formula & symmetry & functional & remark & mixing energy relative to Ta$_3$N$_5$ and Nb$_3$N$_5$ in the Cmcm structure [meV atom⁻¹] \\
\hline
Ta2NbN5 & Cmc21 & PBE & doubtful: it includes the strain energy of another functional's geometry & -0.773 \\